{"formula": "D022 VNi3", "sg": "I4/mmm", "case": "(100) surface, 5.3 Å film", "xc": "WC", "work function [eV]": 4.28}
{"formula": "(100)-oriented matlockite-type BaFCl surface", "sg": "P4/nmm", "case": "d_slab = 6.6 Å", "xc": "HSE06@PBE", "EA [eV]": 1.05}
{"formula": "orthorhombic Al2HfO5", "sg": "Cmcm", "xc": "DFT-PBE", "remark": "doubtful: it includes the strain energy of another functional's geometry", "formation energy per atom [eV per atom]": -3.15}
{"formula": "hexagonal NbW3S8", "sg": "P-6m2", "case": "Sb incorporated on the S sublattice (SbS) (site 3 of 4), on 1 of 24 sublattice sites", "xc": "GFN1-xTB (tight binding)", "average DOS within approximately ±0.4 eV of the Fermi level [states/eV per atom]": 0.369}
{"formula": "A15 Nb3Ir", "case": "Au incorporated on the Ir sublattice (AuIr), on 1 of 8 sublattice sites", "xc": "DFT-PBEsol", "average DOS within approximately ±0.4 eV of the Fermi level [states/eV per atom]": 0.803}
{"formula": "(110)-oriented B2 IrGa surface", "case": "d_slab = 4.3 Å", "xc": "LDA (VWN)", "calculated VBM–CBM gap [eV]": 0.00}
{"formula": "rhombohedral InGaAl2O6", "sg": "R3", "case": "neutral Al vacancy defect (VAl) (site 2 of 2), 40-atom cell, chemical potentials of the pure elements", "xc": "DFT-PBE", "formation energy [eV]": 11.13}
{"formula": "orthorhombic Ga3Al2P2As3", "sg": "Imm2", "case": "Fe incorporated on the Ga sublattice (FeGa) (site 2 of 2), dopant: Fe, 6.67%", "xc": "DFT-PBE", "unit-cell parameter a [Å]": 3.975, "lattice parameter b [Å]": 19.94, "unit cell dimension c [Å]": 5.653, "average distance from the dopant site to its 4 nearest neighbors [Å]": 2.370, "atomic volume change ΔΩ/Ω_0 [%]": -0.357}